Formula & Space group & Theory & Result \\
\hline
AuMgSc & P-62m & DFT-r2SCAN & G 23.9 GPa; E 65.7 GPa; Poisson's ratio ν 0.37; mass density 7.34 g cm⁻³; bulk modulus under hydrostatic loading 85.8 GPa; A^U 2.5 \\
AgPdTeO6 & P-31c & DFT-r2SCAN & theoretical total gap width in the non-metallic spin channel 1.71 eV \\
Ca6As2NS & P21/c & DFT-r2SCAN & V_zz(As) -4.07 ×10²¹ V/m²; As quadrupolar asymmetry parameter η_Q 0.35; magnitude of the As quadrupole coupling constant 30.6 MHz; max. NQR freq. (As) 15.6 MHz; V_zz(N) -1.45 ×10²¹ V/m²; N quadrupolar asymmetry parameter η_Q 0.79 \\
Al3FeTi3Ge2 & P-62m & DFT-r2SCAN & (ρλ)_max (worst transport axis) 92.3 ×10⁻¹⁶ Ω m² \\
MnVF4 & Cmmm & r2SCAN+U & bulk-to-shear modulus ratio 3.28; P-wave velocity V_P 5.98 km/s; transverse sound velocity 2.78 km/s; Debye velocity 3.13 km/s; Debye temperature 398 K; minimum lattice thermal conductivity κ_min 1.2 W m⁻¹ K⁻¹ \\
Sr2BaO3 & P-3m1 & DFT-r2SCAN & electron effective mass for density of states calculations 1.3 m₀; conduction-band effective DOS at 300 K 3.7e+19 cm^-3; ΔE to next CB 2.10 eV; effective mass (holes) 1.8 m₀; valence band DOS mass 7.4 m₀; hole effective density of states (Nv) at 300 K 5e+20 cm^-3 \\
C28H40N2 & P-1 & r2SCAN+rVV10 shifted to the HSE06 gap & photon energy at which the direct absorption coefficient reaches 1 μm⁻¹ 3.51 eV; theoretical absorption onset energy minus bandgap 0.04 eV; photon energy at which the direct absorption coefficient reaches 10 μm⁻¹ 5.14 eV; direct absorption coefficient at 589 nm 0.00 per μm; ideal solar conversion efficiency of a 0.5 micron thick PV cell without phonon-assisted absorption 0.8 % \\
Sn2Pd2Ba & P4/nmm & DFT-r2SCAN & Fermi-level DOS including spin-orbit effects 0.52 per eV per atom \\
CuMoC2O4NH5 & P-1 & DFT-r2SCAN & Mo 4d orbital occupancy per atom 3.4; occupied Mo 4d band center relative to the valence band maximum -4.62 eV; C 2p orbital occupancy per atom 2.9; occupied C 2p band center relative to the valence band maximum -5.47 eV; O 2p orbital occupancy per atom 4.8; occupied O 2p band center relative to the valence band maximum -3.17 eV \\
Bi3Ga2In4 & P-1 & r2SCAN+rVV10 & theoretical electronic band gap E_g with SOC included 0.00 eV \\
VP3O9 & P212121 & r2SCAN+U shifted to the HSE06 gap & n(0) 1.64; ε_inf 2.68; 589 nm refractive index 1.65; static electronic birefringence 0.032; optical anisotropy Δn (589 nm) 0.037; reciprocal dispersive power 53 \\
Al2Au8Mg & C2/m & DFT-r2SCAN & Au 5d orbital occupancy per atom 9.7; band center ε_5d − E_F of occupied Au states -5.11 eV; Al 3p orbital occupancy per atom 2.5; band center ε_3p − E_F of occupied Al states -4.69 eV \\